Calculated properties

With r²SCAN, we obtain for a substitutional sulfur dopant (SMo) in cubic Mo (molybdenum) (Im-3m) (remark: not checked against measurements) a formation energy relative to that of S's most stable site of 0.00 eV.
With GGA-PBEsol, we obtain for a substitutional sulfur dopant (SRh) in cubic Rh (rhodium metal) (Fm-3m) (remark: not checked against measurements) a formation energy relative to that of S's most stable site of 0.00 eV.